Computed values

Calculations on Ge4H8N2S2 (space group C2/c) with r2SCAN+rVV10 yield a CBM effective mass of 0.61 m_e.
With DFT-HSE06, we obtain for RbCuF6 (space group R-3m) (on the lattice of RbAgF6) a CBM effective mass of 3.86 m_e.
With DFT-r2SCAN, we obtain for RbAu2PSe4 (space group I222) (+0.75% biaxial strain in the (001) plane) a CBM effective mass of 0.79 m_e.
With DFT-PBEsol, we obtain for CaGeS2O8 (space group R-3m) a CBM effective mass of 0.56 m_e.
Calculations on Ca9Te2SeC9 (space group P-62m) with SCAN+rVV10 yield a CBM effective mass of 1.17 m_e.
Calculations on Ga2BPAs2 (space group Imm2) (+3% biaxial strain in the (001) plane) with DFT-HSE06 yield a CBM effective mass of 0.30 m_e.
Calculations on In2Al2STe3 (space group P3m1) (+2% biaxial strain in the (0001) plane, other dimensions held) with DFT (LDA) yield a CBM effective mass of 0.17 m_e.
Calculations on ordered ZrPtSn0.25Ge0.25Si0.5 (space group Pm) (+2.4% uniaxial strain along [001]) with DFT-HSE06 (remark: doubtful) yield a CBM effective mass of 0.92 m_e.
Calculations on NaSe (space group Cmce) with WC yield a CBM effective mass of 0.39 m_e.
In the lab, unstrained SiC (4H, P63mc) shows an electron mass of 0.36 m_e (300 K). With GFN1-xTB (tight binding), we obtain for 4H-carborundum (+1.5% shear strain between [1-100] and [11-20]) (remark: doubtful) a CBM effective mass of 0.54 m_e.
Calculations on ordered Cd0.2Zn0.8Se0.6Te0.4 (space group Cm) with DFT-r2SCAN yield a CBM effective mass of 0.11 m_e.
With DFT-r2SCAN, we obtain for AgIn2F7 (space group R-3m) a CBM effective mass of 0.42 m_e.